Computed values

Q: What does r²SCAN give for NbGa3C6 in Pm-3m?
A: The calculated density is 3.49 g/cc, the energy relative to competing phases is 1084 meV atom⁻¹, the cohesive energy (E_coh) is 5.12 eV/atom and the Fermi-level density of states is 0.26 per eV per atom.

Q: What does r2SCAN+U+rVV10 give for Sn3VO5 in P1?
A: The calculated density is 5.50 g/cc and the energy relative to competing phases is 169 meV atom⁻¹.

Task: estimate the r²SCAN result for SrSn2 in R-3m.
Answer: calculated band-gap energy 0.00 eV

Task: estimate the r2SCAN+U result for Sr3Co2RuO9 in C2.
Answer: V/N 11.9 Å³/atom

Q: What does r²SCAN give for Ca2Fe4Si3As in Amm2?
A: The highest magnetic moment on any atom is 2.52 μ_B, the saturation magnetisation μ_0M_s is 0.00 T, the magnitude of the spin polarisation P at the Fermi energy is 0.00 % and the lowest energy among non-FM spin configurations, referenced to FM is -16 meV per magnetic atom.

Q: What does r²SCAN give for CoPt4Be3 in I4/mmm?
A: The enthalpy of formation is -0.53 eV/atom.

Q: What does HSE06+D3 give for ErH2(BH4) in Pban?
A: The enthalpy of formation is -0.42 eV/atom.

Q: What does r2SCAN+rVV10 give for Bi3SbTe6 in R-3m?
A: The calculated minimum vertical gap between the valence and conduction bands is 0.56 eV.

Q: What does r²SCAN give for the (0001) Mg2NBr surface in R-3m?
A: The ionization potential (IP) is 6.06 eV.

Task: estimate the r²SCAN result for Sc3O4 in P-1.
Answer: V/N 12.9 Å³/atom

Task: estimate the r2SCAN+rVV10 result for Hf6AlP2 in Pnnm.
Answer: calculated band-gap energy 0.00 eV

Q: What does PBEsol+DMFT at 600 K with a fixed double counting, paramagnetic give for ZrTiVMn3 in R3m (double counting: fixed, bands: pbesol, kelvin: 600)?
A: The DMFT gap in the paramagnetic phase is 0.0 eV, the mass enhancement m*/m from DFT+DMFT is 2.12, the DMFT Sommerfeld coefficient per mole of formula units is 50.0 mJ/(mol K²), the largest long-lived local moment of the paramagnet along a single axis from dynamical mean-field theory is 1.10 μ_B and the highest DMFT-calculated instantaneous local moment along the quantization axis is 2.40 μ_B.